Calculated properties

Calculations on monoclinic Cu2Ga2S3Se [C2, No. 5] with DFT (PBEsol) yield a lattice parameter a of 11.95 Å, a unit-cell edge length b of 5.370 Å, a cell parameter along the c axis of 5.385 Å and a β (conventional cell) of 116.6 deg.